crystal, space group, case, theory, remark, substitution energy [eV]
A15 Nb3Sn, Pm-3n, "Zn substituting for Sn, 1 in 8", MS2, doubtful: it includes the strain energy of another functional's geometry, 1.43